{"formula": "Ni₉Si₂Sb", "sg": "#123", "xc": "DFT-PBEsol", "remark": "doubtful: the average over energy may be far from the value at the Fermi level itself, and can even change the other way", "density of states within about 0.4 eV of the Fermi energy [states/eV per atom]": 0.591}
{"formula": "Zn₄MnZr", "sg": "#216", "case": "v(Mn)⁰, 24-site supercell", "xc": "hybrid DFT (HSE06)", "density of states within about 0.4 eV of the Fermi energy [states/eV per atom]": 0.453, "spin polarization P close to the Fermi level [%]": -21.69, "largest local magnetic moment (spin contribution) [Bohr magnetons]": 4.071}
{"formula": "Cu₄AgPt₃", "sg": "#25", "xc": "HSE03", "density of states within about 0.4 eV of the Fermi energy [states/eV per atom]": 0.363}
{"formula": "PdHf₂", "sg": "#227", "case": "Nᵢ⁰, 24-site supercell", "xc": "vdW-DF", "density of states within about 0.4 eV of the Fermi energy [states/eV per atom]": 1.016}
{"formula": "Al₆Ni₄PtIr", "sg": "#1", "xc": "r²SCAN+SOC", "density of states within about 0.4 eV of the Fermi energy [states/eV per atom]": 0.374}
{"formula": "L12 Rh₃Ta", "case": "Cr(Ta), 1 of 8 replaced", "xc": "DFT-PBEsol", "density of states within about 0.4 eV of the Fermi energy [states/eV per atom]": 0.677, "spin polarization P close to the Fermi level [%]": 5.96}
{"formula": "YScHf2P4", "sg": "P2/m", "case": "As substituting for P (next to 3 Hf, 1 Sc and 2 Y), 1 in 16", "xc": "r²SCAN+SOC", "density of states within about 0.4 eV of the Fermi energy [states/eV per atom]": 0.325}
{"formula": "Ru₆WV", "sg": "#187", "xc": "HSEsol", "density of states within about 0.4 eV of the Fermi energy [states/eV per atom]": 0.958}
{"formula": "AlZnBa₄", "sg": "#123", "case": "Baᵢ⁰, 24-site supercell", "xc": "hybrid DFT (HSE06)", "density of states within about 0.4 eV of the Fermi energy [states/eV per atom]": 0.801}
{"formula": "NiCuLaGe₂", "sg": "#67", "case": "Al(Ge) (5-fold site), 1 of 12 replaced", "xc": "DFT (r2SCAN)", "density of states within about 0.4 eV of the Fermi energy [states/eV per atom]": 0.431}
{"formula": "Au₃Pt", "sg": "#25", "case": "v(Au)⁰ (site 1 of 3), 32-site supercell", "xc": "r²SCAN+rVV10", "density of states within about 0.4 eV of the Fermi energy [states/eV per atom]": 0.415}
{"formula": "Ir₇Mn", "sg": "#139", "case": "Mo(Mn), 1 of 4 replaced", "xc": "DFT-PBEsol", "density of states within about 0.4 eV of the Fermi energy [states/eV per atom]": 0.883, "spin polarization P close to the Fermi level [%]": 4.92, "net spin magnetic moment per cell [Bohr magnetons]": 3.062, "largest local magnetic moment (spin contribution) [Bohr magnetons]": 2.984}
{"formula": "Ta₃MgB₈", "sg": "#191", "xc": "OFR2", "density of states within about 0.4 eV of the Fermi energy [states/eV per atom]": 0.236}
{"formula": "γ-Ni₃₁Si₁₂", "case": "v(Ni)⁰ (site 2 of 8), 43-site supercell", "xc": "AM05", "density of states within about 0.4 eV of the Fermi energy [states/eV per atom]": 0.675}
{"formula": "PdCu4In", "sg": "F-43m", "case": "Sn substituting for In, 1 in 4", "xc": "DFT (LDA)", "density of states within about 0.4 eV of the Fermi energy [states/eV per atom]": 0.360}
{"formula": "AuPt₂Mg₃", "sg": "#123", "xc": "vdW-DF-cx", "density of states within about 0.4 eV of the Fermi energy [states/eV per atom]": 0.254}
{"formula": "Y₂MgN", "sg": "#194", "case": "Y(Mg)⁰, 32-site supercell", "xc": "r²SCAN-L", "density of states within about 0.4 eV of the Fermi energy [states/eV per atom]": 0.877}
{"formula": "Ti3InAl2", "sg": "P4/mmm", "xc": "DFT (r2SCAN)", "density of states within about 0.4 eV of the Fermi energy [states/eV per atom]": 0.767}
{"formula": "InRu₄Nb₃", "sg": "#166", "case": "Co(Ru) (next to 1 In, 7 Nb and 6 Ru), 1 of 16 replaced", "xc": "hybrid DFT (HSE06)", "density of states within about 0.4 eV of the Fermi energy [states/eV per atom]": 0.399}
{"formula": "SnAu₃Sb₂", "sg": "#139", "case": "Bi(Sn), 1 of 5 replaced", "xc": "hybrid DFT (HSE06)", "density of states within about 0.4 eV of the Fermi energy [states/eV per atom]": 0.354}
{"formula": "Pt₂Ti₂Se₅Te₃", "sg": "#156", "case": "v(Se)⁰ (site 1 of 5), 36-site supercell", "xc": "DFT (LDA)", "density of states within about 0.4 eV of the Fermi energy [states/eV per atom]": 0.530, "spin polarization P close to the Fermi level [%]": 13.06, "net spin magnetic moment per cell [Bohr magnetons]": 2.066, "largest local magnetic moment (spin contribution) [Bohr magnetons]": 0.655}
{"formula": "Al₉CuMo₂", "sg": "#149", "case": "v(Al)⁰ (site 3 of 4), 36-site supercell", "xc": "hybrid DFT (HSE06)", "density of states within about 0.4 eV of the Fermi energy [states/eV per atom]": 0.422}
{"formula": "CoRuZrSc", "sg": "#216", "case": "Ni(Co), 1 of 8 replaced", "xc": "DFT-PBEsol", "density of states within about 0.4 eV of the Fermi energy [states/eV per atom]": 0.540, "spin polarization P close to the Fermi level [%]": 9.67, "net spin magnetic moment per cell [Bohr magnetons]": 1.681, "largest local magnetic moment (spin contribution) [Bohr magnetons]": 0.347}
{"formula": "rock-salt cadmium selenide", "xc": "PBEsol+U", "density of states within about 0.4 eV of the Fermi energy [states/eV per atom]": 0.336}